Calculated properties

| Formula | Symmetry | Case | Functional | Remark | Result |
|---|---|---|---|---|---|
| amorphous InGaO_x (In/Ga = 1/1) | - | O atom (neighbours Ga at 1.87 Å (which has 4 O), Ga at 1.99 Å (5 O), In at 2.06 Å (4 O); 3.91 Å from the defect) at an O vacancy (charge 0; the missing O was bonded to 3 Ga; nearest metals Ga at 1.4 Å, Ga at 1.9 Å, Ga at 2.3 Å, In at 3.4 Å and Ga at 3.7 Å), 1 eV broadening, energy scale calibrated to ZnO's measured peak | LAK with a full core hole on r²SCAN geometries | not checked against measurements; a learned potential made the glass | oxygen K-edge photoabsorption cross section at peak 1 of 5 1.01 Mb; X-ray absorption cross-section σ at the 2nd of 5 O K-edge peaks 0.71 Mb; O K-edge XAS peak height (absolute cross section, 3rd of 5 peaks) 0.65 Mb; O K-edge NEXAFS peak height (absolute cross section, 4th of 5 peaks) 0.74 Mb; O K-edge NEXAFS peak height (absolute cross section, 5th of 5 peaks) 0.50 Mb |
| tetragonal dizirconium silicide | I4/mcm | rearranged defect that started as C on the Zr site | r²SCAN | not checked against measurements; a host atom left its site as it relaxed | E_f − E_f,min for C sites, Zr-rich limit bounded by zero native defect formation energy 5.84 eV; E_f − E_f,min for C sites, Si-rich limit bounded by zero native defect formation energy 2.32 eV; formation energy above that of the most favorable C site, for chemical potentials at the middle of their allowed range 3.32 eV |
| wurtzite ZnO | P63mc | Cu on Zn's site next to Li on Zn's site, charge 0, spin 1, about Cs symmetry, nucleus: O with 1 Cu at 1.90 Å and 3 Zn at 2.02 to 2.04 Å, 1.9 Å from the atom with the most spin, mean of 2 alike | r²SCAN on HSE06 geometries | - | CQ(¹⁷O) -3.51 MHz; site spin magnetisation (Voronoi-cell integration) 0.206 electrons |
| SiHCl3* scission to SiCl3* + H* on Si-terminated PtSi (011) (axis convention b < a < c) precovered by 17.7 Pt nm⁻² | - | 1.58 nm² cell | harmonic transition-state theory on optB88-vdW//rev-vdW-DF2 | the same calculation in rev-vdW-DF2 missed its lab check on clean surfaces' barriers; an adsorbed state may be short-lived; it may split as it lands; the saddle is mainly another motion than the bond's breaking; may be too fast, as any rise to the separated fragments isn't counted | lg(k_fwd/s⁻¹) at 200 °C 11.8; lg(k_fwd/s⁻¹) at 300 °C 11.8; lg(k_fwd/s⁻¹) at 400 °C 11.9 |
| interstitial O near the interface of SiO2 on Si0.75Ge0.25(110) strained to Si | - | 0.3 Å into the Si0.75Ge0.25 from interface 1, bonded to 2 Si at charge 0, bonded to 2 Si at charge -2 | TASK | one site in one model; its rebonding leaves an atom further out short of a bond; the same calculation in HSE06 missed its lab check | disproportionation energy U_eff for 2 D^q → D^(q+1) + D^(q−1), q = -1 -3.28 eV |
| dissociation step *Zn(C2H5)2 → *Zn(C2H5) + *C2H5 on Cl/Mo(110) with 8.0 Cl atoms per nm² already on the surface | - | 1.12 nm² cell | harmonic transition-state theory on optB88-vdW//rev-vdW-DF2 | the same calculation in rev-vdW-DF2 missed its lab check on clean surfaces' barriers; the saddle has no imaginary mode on a rigid slab; the layer rearranges into a higher form than its reference, and a lower one may exist; may be too fast, as any rise to the separated fragments isn't counted | log10 of the reactive uptake coefficient at 300 °C, excluding site blocking by the layer -3.4 |
| In2O3 (amorphous) | - | O atom (neighbours In at 2.16 Å (which has 6 O), In at 2.19 Å (6 O), In at 2.19 Å (4 O), In at 2.35 Å (6 O); 2.59 Å from the defect) at interstitial H (charge -1; as H on metal; nearest metals In at 1.9 Å, In at 2.7 Å, In at 2.9 Å, In at 3.1 Å and In at 3.2 Å) | HSE06 ΔSCF on r²SCAN geometries | not checked against measurements; a learned potential made the glass; usually not the lowest form at this charge; without the cell's charged background, about 0.2 eV higher per unit of positive charge | O 1s core-level shift (CLS) from the mean O binding energy in the pristine film -0.07 eV |
| HfZrO4 | Pc | S on O's site, on the O site with 2 Hf + 2 Zr neighbours at a mean 2.19 Å, net spin 0 μB at charge +6 and 1 μB at charge +5 | HISS | it has rearranged away from the named sites; one charge is never the lowest (negative U); an unsure charge correction; a lower structure may be missing; such values missed their lab check | Franck–Condon energy EFC in final charge state +6, from the ground-state geometry of initial charge state +5 2.90 eV; HR factor, q = +6, starting at the q = +5 geometry 47; energy of the effective phonon mode at charge +6, 1D configuration coordinate for the +6/+5 transition 61 meV; Franck–Condon energy EFC in final charge state +5, from the ground-state geometry of initial charge state +6 1.66 eV; HR factor, q = +5, starting at the q = +6 geometry 50; energy of the effective phonon mode at charge +5, 1D configuration coordinate for the +6/+5 transition 30 meV |
| amorphous phase of In-Ga-Zn-O with 1:3:6 cation stoichiometry | - | O atom (bonded to 1 In and 3 Zn; 3.47 Å from the defect) at an O vacancy (charge 0; the missing O was bonded to 1 Ga and 3 Zn; nearest metals Zn at 1.5 Å, Ga at 1.6 Å, Zn at 2.0 Å, Zn at 2.7 Å and Zn at 3.5 Å) | r²SCAN | not checked against measurements; a learned potential made the glass; with the core hole its sign may differ | initial-state O 1s core-level binding energy shift relative to the O average in the defect-free film -0.06 eV; initial-state O 1s core-level binding energy shift relative to the same atom in the defect-free structure -0.05 eV |
| amorphous In-Ga-Zn oxide (In:Ga:Zn = 1:4:1) | - | O atom (neighbours Ga at 1.95 Å (which has 5 O), Ga at 2.10 Å (5 O), In at 2.14 Å (5 O), In at 2.17 Å (6 O); 2.45 Å from the defect) at an O vacancy (charge 0; the missing O was bonded to 1 In, 2 Ga and 1 Zn; nearest metals Ga at 1.5 Å, Zn at 1.7 Å, Ga at 2.3 Å, In at 2.3 Å and Ga at 3.5 Å) | HSE06 ΔSCF on r²SCAN geometries | not checked against measurements; a learned potential made the glass | O 1s core-level shift (CLS) from the mean O binding energy in the pristine film 0.28 eV |
| crystalline Si3Ge (P-4m2) with 3.8×10²⁰ cm⁻³ of Tl impurities at 1.04% Si-site occupancy | - | ordered alloy, periodic array of neutral dopants, site beside 2 Si and 2 Ge, at the undoped r2SCAN lattice, site symmetry mm2, no spin-orbit coupling | LAK on r²SCAN geometries | not checked against measurements; another form is close in energy, and other methods may prefer it; its carriers are neither clearly free nor bound | energy of the conduction-band valley on the Γ→Z line at 0.33 of its length relative to the CB minimum, undoped host 0.156 eV; change upon doping in the energy offset from the CBM of the conduction valley at fractional position 0.33 on the path from Γ to Z 0.002 eV |
| tetragonal hafnium(IV) silicate | I41/amd | silicon–hydrogen defect pair (Si_Hf–H_i), charge 0, spin 1/2, about C1 symmetry, nucleus: O with 2 Si at 1.66 to 1.70 Å and 1 Hf at 2.35 Å, 1.7 Å from the atom with the most spin | HSE06 | this charge is never the stable one | p contribution to the site's PAW-sphere spin magnetisation 0.034 electrons |
| gaseous Fe(CO)4(PMe3) | - | name: tetracarbonyl(trimethylphosphine)iron | G0W0@ωB97X-D3(BJ)//ωB97X-D3(BJ) | not checked against measurements | electron binding energy of occupied level 1, numbered downward from the highest with degenerate levels taken together 7.5 eV; electron binding energy of occupied level 2, numbered downward from the highest with degenerate levels taken together 8.6 eV; electron binding energy of occupied level 3, numbered downward from the highest with degenerate levels taken together 10.6 eV; electron binding energy of occupied level 4, numbered downward from the highest with degenerate levels taken together 12.7 eV; electron binding energy of occupied level 5, numbered downward from the highest with degenerate levels taken together 14.0 eV; electron binding energy of occupied level 6, numbered downward from the highest with degenerate levels taken together 14.2 eV |
| Ce-substituted anatase TiO2 (I41/amd) ([Ce] = 1.8×10²¹ cm⁻³, 6.25% of Ti sites) | - | periodic array of neutral dopants, at the undoped r2SCAN lattice, no spin-orbit coupling | LAK on r²SCAN geometries | not checked against measurements | energy shift upon doping of the lowest component of the split valence band maximum -0.060 eV; spectral weight of the lowest VBM-derived level 19 %; ΔE on doping of the 2nd-lowest split VBM level 0.039 eV; spectral weight w of the second-lowest-lying state split from the VB edge 61 % |
| α-cristobalite SiO2(101) with 4.9 single silanols per nm² | - | band of the O-H stretch of weakly hydrogen-bonded OH bonded to Hf and Si (one mode per cell) at the reacting site after the step In-O-H* + HfCl4 → In-O-HfCl3* + HCl (earlier: InMe3 binds at O-H and loses Me as CH4, then H2O replaces the grafted group's Me with OH, releasing CH4 (twice)), 1.6 nm² cell | rev-vdW-DF2 | such values missed their lab check in r2SCAN+rVV10; the product may have lower forms | harmonic vibrational wavenumber ν̃ 3209 cm⁻¹ |
| Al2O3 | R-3c | cleavage through a sheet of Si on Al sites in the (01-12) plane, corundum-type structure, 2.05 Si per nm² or 1 per 2 primitive cells of the plane, neutral cell, cut between atomic planes 1.35 Å apart, with O outermost on both sides | r²SCAN | not checked against measurements | rigid ΔW_sep per Si atom (doped minus pure crystal) -1.34 eV; σ_max of the rigid traction–separation curve 40.7 GPa; relative change in peak traction with respect to the pure crystal -5.5 % |
| amorphous phase of In-Ga-Zn-O with 5:1:6 cation stoichiometry | - | O atom (bonded to 2 In, 1 Ga and 1 Zn at 1.84 to 2.33 Å), defect-free, quenched sample 5 | r²SCAN | such values missed their lab check; a learned potential made the glass | ¹⁷O C_Q 3.79 MHz; quadrupole asymmetry parameter η 0.20 |
| the reaction CH2CHCC* → CHCHCC* + H* on Rh(100) | - | - | RPBE//rev-vdW-DF2 | - | ETS − EIS, with the adsorbed reactant as initial state 0.49 eV |
| reaction Ir(EtCp)* + O* → Ir(cyclo[C(CH2CH2)CHCHCHCH])* + OH* on Ir(100) | - | - | harmonic transition-state theory on r²SCAN+rVV10//rev-vdW-DF2 | the same calculation in rev-vdW-DF2 missed its lab check on barriers | base-10 logarithm of the per-site forward rate constant in s⁻¹ at 200 °C and unit coverages 1.7; base-10 logarithm of the per-site forward rate constant in s⁻¹ at 300 °C and unit coverages 3.5; base-10 logarithm of the per-site forward rate constant in s⁻¹ at 400 °C and unit coverages 4.7 |
| the reaction CH2NH2* → CH2NH* + H* on Si/Ti-terminated Ti5Si3(0001) | - | - | harmonic transition-state theory on RPBE//rev-vdW-DF2 | the program warned about an electronic state | lg(k_fwd/s⁻¹) at 200 °C 1.5; lg(k_fwd/s⁻¹) at 300 °C 3.6; lg(k_fwd/s⁻¹) at 400 °C 5.0; log10 kb (s⁻¹ per site, unit coverages) at 300 °C -3.9 |
| the reaction cyclo[CH2CH2CH2CHCH]* → cyclo[CH2CH2CHCHCH]* + H* on Si-terminated ZrSi2(021) (axes c < a < b) | - | - | RPBE//rev-vdW-DF2 | not checked against measurements | ΔE_rxn (species adsorbed separately) 0.19 eV |
| chlorinated (-111)-oriented slab of monoclinic HfO2 with 9.2 × 10¹⁴ chlorine atoms per cm² | - | reaction Hf(OH)3* + Cl* → Hf vacancy + HfCl(OH)3(g) at a top Hf atom (originally bonded to 4 O and 3 Cl), 1.31 nm² cell | rev-vdW-DF2//r²SCAN+rVV10 | not checked against measurements; a state may be metastable; includes the strain of a crowded layer; may include a rearrangement of the surface | etch product desorption energy 3.02 eV |
| 4H-carborundum | P63mc | gallium substituting for silicon paired with vanadium substituting for silicon, on the hexagonal site of Si and the quasi-cubic site of Si, net spin 1 μB at charge -1 and 2 μB at charge -2 | HISS | the pair isn't bound at some charges; such values missed their lab check | photon energy of vertical emission on electron capture at charge -1, if radiative 0.63 eV; vertical photoionisation energy for electron release from charge state -2 1.52 eV; vertical luminescence energy for valence-band hole capture, initial defect charge -2 2.16 eV; E_opt (vertical), hole photoionization to the valence band from charge -1 3.05 eV |
| amorphous phase of In-Ga-Zn-O with 2:1:2 cation stoichiometry | - | O atom (bonded to 1 In and 2 Ga; 3.82 Å from the defect) at interstitial H (charge +1; as a hydroxyl; nearest metals Ga at 2.5 Å, Ga at 2.5 Å, Zn at 2.6 Å, In at 2.7 Å and In at 2.7 Å) | r²SCAN | such values missed their lab check; a learned potential made the glass; includes a lasting rearrangement of the glass | ¹⁷O C_Q 5.27 MHz; quadrupole asymmetry parameter η 0.46 |
| an extra Au atom in amorphous HfO2 | - | charge +1, mean over cells | PBEsol on r²SCAN geometries | not checked against measurements; a learned potential made the glass; may be too low, as a lower state was found; a lower path may be missing | activation barrier for moving 10 Å from the ground-state site 2.66 eV |
| reaction Ru(cymene)(chd)* → Ru(cyclo[CH2CHCHCHCHCH])(cymene)* + H* on Ru(0001) precovered with 5.0 O per nm² | - | 1.59 nm² cell, chd: 1,3-cyclohexadiene, cymene: p-cymene | rev-vdW-DF2 | - | C-H bond length in the transition state (breaking bond) 1.60 Å; TS imaginary mode frequency with a frozen slab (absolute value) 912 cm⁻¹; net charge on the adsorbate at the saddle point (Bader partitioning) 0.21 e; zero-point vibrational energy correction to the forward reaction barrier -0.18 eV |
| elemental silicon | - | zinc–nickel defect pair (Zn_Si–Ni_i), charge -1, spin 1/2, about Cs symmetry, nucleus: Si with 4 Si at 2.33 to 2.45 Å and 1 Ni at 2.34 Å, 2.34 Å from the atom with the most spin, mean of 2 alike | r²SCAN on HSE06 geometries | - | site spin magnetisation (Voronoi-cell integration) -0.002 electrons |
| the reaction HCl* → Cl* + H* on Si-terminated NbSi2(10-12) precovered with 13.7 F per nm² | - | 1.53 nm² cell | rev-vdW-DF2 | this method missed its lab check on clean surfaces' barriers; the surface itself rearranges; the layer rearranges into a higher form than its reference, and a lower one may exist; may include a further rebuilding of the surface | ETS − EIS, with the adsorbed reactant as initial state 0.40 eV; reverse barrier referenced to the products adsorbed separately 1.29 eV |
| the reaction Cu(P(CH3)3)(Cp)* → Cu(P(CH3)3)* + (Cp)* on Cu(111) | - | - | rev-vdW-DF2 | this method puts whole depositions too far uphill | ΔE_rxn (species adsorbed separately) -0.26 eV |
| the aqueous cleavage of the Ti-O bond of Ti(OH)2F-OTi(OH)3 (a cluster model of TiO2) by H3PO4 | - | 3 further explicit waters, etchant at 1 mol/L, a path on which the metal first binds the new group | PBE0-D3(BJ)/SMD//B3LYP-D4 | this method missed its lab check; the vibrations don't confirm a saddle; includes the metal's uptake of water; the metal may hold too few waters; forms with a further bridge, which can be much lower, were left out | Gibbs free energy of TS3 (Ti-O bond cleavage) relative to the separated reactants at 25 °C 10.1 kJ/mol |
| aqueous cleavage of the Si-Si bond of SiH(OSiH3)2-SiH3 (a cluster model of silicon's native oxide) by F⁻ with NH4⁺ | - | 3 further explicit waters, etchant at 1 mol/L, its parts already together, associative path | r²SCAN-D4/SMD//B3LYP-D4 | this method missed its lab check; the change with temperature is unreliable; B3LYP-D4 and ωB97M-V disagree, so the saddle may be misplaced | base-10 logarithm of the per-bond Eyring rate in s⁻¹ at 80 °C and a pre-associated etchant concentration of 1 mol L⁻¹ 2.4 |
| single Sb adatom on 1L-MoSe2 | - | - | PBEsol | not checked against measurements; a closer site of lower spin may have been missed | adatom adsorption energy E_ads (gas-phase atom as zero, negative if bound) -0.331 eV |